{"formula": "BiFe2AlO6", "sg": "R3", "case": "Bi-site Ti, on 1 of 4 sublattice sites", "xc": "DFT-PBEsol", "remark": "doubtful", "net spin moment of the cell [μB]": 0.381, "largest spin moment on one atom [μB]": 3.631}